DFT results

HSE run on rhombohedral Sb2Te3 [R-3m, no. 166], substitutional Co impurity at the Sb site (Co(Sb)) finished: distance from the Co atom to its nearest neighbour, Te (charge -1) = 2.76 Å, displacement of the Co atom from the lattice site (charge -1) = 0.12 Å, distance from the Co atom to its nearest neighbour, Te (charge -2) = 2.73 Å, displacement of the Co atom from the lattice site (charge -2) = 0.05 Å